Computed values

We ran PBE0-D3(BJ) on r²SCAN+rVV10 geometries on the reaction Al-O + HF → Al-F + H-O of one molecule with one Al-O bond in a-Al$_2$O$_3$ (at one 1.88 Å bond picked for a low transition state, with the attacked Al bonded to 5 O, and the leaving O to 3 Al at angles of 94° and 131° to the bond) (remark: barely checked against measurements; a learned potential made the glass; probably about 0.2 eV too low, to judge by coupled cluster on molecules; the search is unsure in glasses with a metal) and found that its barrier height ΔE‡ relative to the infinitely separated molecule and glass is -0.42 eV.
When the reaction Ge-S + HF → Ge-F + H-S of one molecule with one Ge-S bond in a-GeS$_2$ (at one 2.23 Å bond picked as typical, with the attacked Ge bonded to 4 S, and the leaving S to 2 Ge at an angle of 109° to the bond) is calculated with rev-vdW-DF2 on r²SCAN+rVV10 geometries (remark: barely checked against measurements; a learned potential made the glass; probably about 0.2 eV too low, to judge by coupled cluster on molecules), the barrier height ΔE‡ relative to the infinitely separated molecule and glass is 0.89 eV and the E$_{act}$ with respect to the molecule's most favorable state next to the bond is 0.88 eV.
When the reaction Si(nPr)(OMe)3 → Si(nPr)(OMe)2* + OMe* (Si(nPr)(OMe)3 = trimethoxy(propyl)silane) on clean (110) facet of W (1.13 nm² cell) is calculated with RPBE//r²SCAN+rVV10 (remark: r2SCAN+rVV10 missed its lab check on barriers), the E$_{TS}$ − E(separated reactants) is 0.23 eV.
When the reaction O-H* + Hf(MeCp)2Me2 → O-Hf(MeCp)Me2* + MeCpH (Hf(MeCp)2Me2 = dimethylbis(methylcyclopentadienyl)hafnium) at a full inhibitor layer of butanethiol (bound by BuSH + OH* → C4H9S* + H2O; 3.3 per nm²), less one molecule per cell, on OH-terminated amorphous HfO$_2$ (6.7 OH nm⁻²) (1.19 nm² cell) is calculated with ωB97M-V//r²SCAN+rVV10 (remark: not checked against measurements; an unconfirmed saddle; one patch of a glass that a learned potential made), the E$_{TS}$ − E(separated reactants) is 0.36 eV, the E$_a$ from the adsorbed state is 1.38 eV and the TS energy on the inhibited surface relative to that on the uninhibited surface, each at its best site is 0.27 eV.
When the reaction Ru(dmbd)(CO)3 → Ru(dmbd)(CO)2* + CO* (Ru(dmbd)(CO)3 = tricarbonyl(2,3-dimethylbutadiene)ruthenium) at a full inhibitor layer of butylphosphonic acid (bound by BuPO3H2 → PC4H10O3* + ½ H2; 5.7 per nm²) on bare Ru(0001) (1.57 nm² cell) is calculated with rev-vdW-DF2//r²SCAN+rVV10 (remark: not checked against measurements; a surface atom is drawn up, over an unknown barrier; includes a rearrangement of the surface; other bonds change too; the reference layer relaxed to a lower form; the top may be a constrained point on the way into the layer), the E$_{TS}$ − E(separated reactants) is 5.52 eV.
When the reaction O-H* + GaMe3 → O-GaMe2* + CH4 (first ligand exchange) on hydroxylated wurtzite ZnO(0001), OH_br density = 5.6 nm⁻² (br = bridging) (1.08 nm² cell) is calculated with HSE06-D3(BJ)//r²SCAN+rVV10 (remark: r2SCAN+rVV10 missed its lab check on barriers; the polar slab has an unscreened field), the saddle-point energy relative to the separated reactants is -0.29 eV and the activation energy of the reverse reaction starting from the adsorbed products is 1.92 eV.
When the reaction O-H* + Ru(EtCp)(dmpd) → O-Ru(dmpd)* + EtCpH (Ru(EtCp)(dmpd) = (2,4-dimethylpentadienyl)(ethylcyclopentadienyl)ruthenium) on Cu2O(100) with 5.6 bridging OH per nm² (a model of copper's native oxide) (1.43 nm² cell) is calculated with rev-vdW-DF2//r²SCAN+rVV10 (remark: r2SCAN+rVV10 missed its lab check on barriers; a higher saddle may lie on the way), the E$_{TS}$ − E(separated reactants) is 0.99 eV.
We ran r²SCAN+rVV10 on the reaction Si-Si + H2O → Si-OH + H-Si of one molecule with one Si-Si bond in silicon-rich hydrogenated amorphous silicon nitride (SiN:H) with 13% H (modelled as Si52N56H16) (at one 2.5 Å bond picked as typical, with the attacked Si bonded to 3 N and 1 Si, and the leaving Si to 3 N and 1 Si at angles of 81°, 109° and 133° to the bond) (remark: barely checked against measurements; the glass is a bond-switching model; probably about 0.2 eV too low, to judge by coupled cluster on molecules; the attacked bond doesn't fully break) and found that its barrier height ΔE‡ relative to the infinitely separated molecule and glass is 1.47 eV and its E$_{act}$ with respect to the molecule's most favorable state next to the bond is 2.20 eV.
We ran rev-vdW-DF2//r²SCAN+rVV10 on the etch step (*O)3Si(OH) + HF(g) + H2O(g) → (*O)3SiF + H2O(g) + H2O(g) (HF replacing OH, with H2O as the proton's relay) on amorphous SiO2 with 1.4 free OH per nm² (at the Si that starts bonded to O at 1.62, O at 1.64, O at 1.64 and O at 1.66 Å, whose 1.62 Å bond breaks, 1.45 nm² cell) (remark: r2SCAN+rVV10 missed its lab check on barriers; one patch of a glass that a learned potential made; one site of one small amorphous model; other bonds change too; the surface is metastable, as it has a lower form) and found that its relative TS energy (separated reactants = 0) is -0.45 eV, its reverse barrier height measured from the adsorbed product state is 0.66 eV and its overall barrier height (greatest energy of any state above any preceding one, desorption steps included) is 0.73 eV.
When the reaction MoCl5 → MoCl4* + Cl* at a full inhibitor layer of butylphosphonic acid (bound by BuPO3H2 → PC4H10O3* + ½ H2; 5.6 per nm²) on bare TiN(100) (1.78 nm² cell) is calculated with optB88-vdW//r²SCAN+rVV10 (remark: not checked against measurements; a surface atom is drawn up, over an unknown barrier; from a constrained structure, not a true saddle), the E$_{TS}$ − E(separated reactants) is 4.86 eV and the TS energy on the inhibited surface relative to that on the uninhibited surface, each at its best site is 9.93 eV.
When the reaction Si-O + NH3 → Si-NH2 + H-O of one molecule with one Si-O bond in amorphous carbon-doped silicon oxide (SiCOH) with a methyl/Si molar ratio of two thirds (represented by Si$_{27}$C$_{18}$O$_{45}$H$_{54}$) (at one 1.61 Å bond picked as typical, with the attacked Si bonded to 4 O, and the leaving O to 2 Si at an angle of 145° to the bond) is calculated with PBE0-D3(BJ) on r²SCAN+rVV10 geometries (remark: barely checked against measurements; the glass is a bond-switching model; probably about 0.2 eV too low, to judge by coupled cluster on molecules), the barrier height ΔE‡ relative to the infinitely separated molecule and glass is 1.62 eV and the E$_{act}$ with respect to the molecule's most favorable state next to the bond is 1.98 eV.
When the reaction Si-H* + MoOCl4 → Si-Cl* + MoHOCl3 on Si(100)-(2×1) with two H per dimer, one on each dimer atom (1.18 nm² cell) is calculated with optB88-vdW//r²SCAN+rVV10 (remark: r2SCAN+rVV10 missed its lab check on barriers), the E$_{TS}$ − E(separated reactants) is -0.04 eV.
We ran optB88-vdW//r²SCAN+rVV10 on the reaction MoO2Cl2 → MoO2Cl* + Cl* at a full inhibitor layer of acetylacetone (enol) (bound by Hacac → C5H7O2* + ½ H2; 2.4 per nm²), less one molecule per cell, on clean (111) facet of Pt (1.67 nm² cell) (remark: not checked against measurements) and found that its E$_{TS}$ − E(separated reactants) is -1.51 eV, its E$_a$ from the adsorbed state is 0.09 eV, its TS energy on the inhibited surface relative to that on the uninhibited surface, each at its best site is -0.40 eV and its energy change of reaction from isolated reactants to adsorbed products is -1.61 eV.
When the reaction HfCl4 → HfCl3* + Cl* at a full inhibitor layer of acetic acid (bound by AcOH → C2H3O* + O* + ½ H2; 3.9 per nm²), less one molecule per cell, on clean (110) facet of Mo (1.54 nm² cell) is calculated with optB88-vdW//r²SCAN+rVV10 (remark: not checked against measurements; from a constrained structure, not a true saddle), the E$_{TS}$ − E(separated reactants) is -2.44 eV and the TS energy on the inhibited surface relative to that on the uninhibited surface, each at its best site is 0.32 eV.
When the reaction N-H* + MoO2Br2 → N-MoO2Br* + HBr on AlN(0001) surface terminated by NH$_2$ on three quarters of the top Al and by NH$_3$ on the remaining quarter (1.00 nm² cell) is calculated with optB88-vdW//r²SCAN+rVV10 (remark: r2SCAN+rVV10 missed its lab check on barriers; the polar slab has an unscreened field), the E$_{TS}$ − E(separated reactants) is -0.17 eV.
We ran optB88-vdW//r²SCAN+rVV10 on the reaction HfCp(NMe2)3 → C11H22HfN3* + H* (by C-H scission; HfCp(NMe2)3 = (cyclopentadienyl)tris(dimethylamido)hafnium) at a full inhibitor layer of 2,2,6,6-tetramethyl-3,5-heptanedione (enol) (bound by Hthd → C11H19O2* + ½ H2; 1.3 per nm²) on clean (111) facet of Cu (1.48 nm² cell) (remark: not checked against measurements; the inhibitors move aside, over an unknown barrier) and found that its E$_{TS}$ − E(separated reactants) is -0.12 eV, its E$_a$ from the adsorbed state is 1.12 eV and its TS energy on the inhibited surface relative to that on the uninhibited surface, each at its best site is 0.41 eV.